[PBEsol+SOC] cubic Fe₃Ge (space group No. 225), (110) slab, film thickness 8.0 Å: electronic density of states near the Fermi level (within about 0.2 eV) = 0.986 states/eV per atom, largest local magnetic moment (spin contribution) = 2.638 Bohr magnetons, highest atom-resolved orbital moment mL in absolute value = 0.071 Bohr magnetons
[PBEsol] monoclinic Pd₈AuZn₂ (space group No. 12), (001) slab, film thickness 17.8 Å: electronic density of states near the Fermi level (within about 0.2 eV) = 0.878 states/eV per atom
[HSE06] hexagonal Sc₃Au₂CuZn₃ (space group No. 189): electronic density of states near the Fermi level (within about 0.2 eV) = 0.476 states/eV per atom
[LDA (VWN)] MnAlTe4 (space group P2/m), sheet, 2 layers (remark: doubtful): electronic density of states near the Fermi level (within about 0.2 eV) = 0.466 states/eV per atom
[PBEsol] Heusler YCu₂In (space group No. 225), (110) slab, film thickness 6.9 Å: electronic density of states near the Fermi level (within about 0.2 eV) = 0.593 states/eV per atom
[PBEsol] HfPd₂Cu, film, in (100) orientation,, approximately 8 Å in thickness, {110}-oriented in the parent tetragonal frame, nickel in place of the outermost copper: electronic density of states near the Fermi level (within about 0.2 eV) = 0.772 states/eV per atom
[r2SCAN+rVV10] trigonal RuRhCoAl₃ (space group No. 156): electronic density of states near the Fermi level (within about 0.2 eV) = 0.218 states/eV per atom
[PBEsol] tetragonal TiTaIn₂ (space group No. 123), (110) slab, film thickness 4.1 Å: electronic density of states near the Fermi level (within about 0.2 eV) = 1.210 states/eV per atom
[AM05] hexagonal Ti₂VC (space group No. 194), (11-20) slab, film thickness 7.3 Å: electronic density of states near the Fermi level (within about 0.2 eV) = 0.837 states/eV per atom
[r2SCAN+SOC] HfPdCu (space group P4/mmm), (110) surface, 9.5 Å film: electronic density of states near the Fermi level (within about 0.2 eV) = 0.499 states/eV per atom
[PBEsol] La2Pd2SiAs (space group P-6m2), (11-20) surface, 6.4 Å film: electronic density of states near the Fermi level (within about 0.2 eV) = 0.843 states/eV per atom
[PBEsol] ZrAuZn₂, film, in (110) orientation,, roughly 9 Å in thickness, outermost Zn sites occupied by Ag: electronic density of states near the Fermi level (within about 0.2 eV) = 0.625 states/eV per atom